Calculated properties

| Formula | Case | Functional | Remark | E<sub>B</sub>(Co 2p3/2) (E<sub>F</sub> = 0, calibrated to one experimental line) [eV] |
|---|---|---|---|---|
| bare (0001)-oriented cobalt surface | surface Co atom (bonded to 9 Co, and to Zn of the adsorbate; level with the adsorbate-free surface's top heavy atom; one of 3 alike) beside the adsorbed product of the step ZnEt* → Zn* + Et* (earlier: ZnEt2 dissociates at its bond to Et), coverage 1.19 per nm² | RPBE ΔSCF on r2SCAN+rVV10 geometries | its lab check passed, but had no case like this; its calibration, in a metal, may not carry over; the product may have lower forms; about the mean of a spin-split line | 778.15 |